DFT results

HSEsol predicts that a sheet of GeC (+0.8% uniaxial strain along the shortest lattice vector) has an ionization potential of 5.36 eV.

DFT (PBEsol) predicts that a sheet of Cd3ICl5 (remark: doubtful) has an ionization potential of 7.16 eV.

HSEsol predicts that a sheet of WS2 (at the lattice parameters of WSe2) has an ionization potential of 5.93 eV.

RPBE predicts that a sheet of Sn2SSe3 (remark: doubtful) has an ionization potential of 6.05 eV.

DFT (PBE) predicts that a sheet of NbReS4 has an ionization potential of 5.71 eV.

DFT (PBE) gives a sheet of InI (+1% uniaxial strain in its plane, at right angles to a shortest lattice vector, other dimensions held) an ionization potential of 4.91 eV.

DFT (PBEsol) predicts that a sheet of SnHgSeTe (remark: doubtful) has an ionization potential of 4.82 eV.

HSE06@PBE gives a sheet of Mg2PbBr6 an ionization potential of 7.30 eV.